Calculated properties

r²SCAN molecular dynamics gives the recoil ejection of W from the surface of W(110), with half a layer of O in threefold hollows (2×1) (kick along the outward normal to the W atom, which has 10 W-W and 1 W-O bonds to the surface and lies 1.20 Å below the highest atom, 1.13 nm² cell at 0 K, one trajectory after a recoil of 11.22 eV) a magnetic moment within the W's atomic spheres (at 162.68 fs) of 4.31 μB, a magnetic moment within the W's atomic spheres (at 210.68 fs) of 4.45 μB and a magnetic moment within the W's atomic spheres (at 270.68 fs) of 4.50 μB.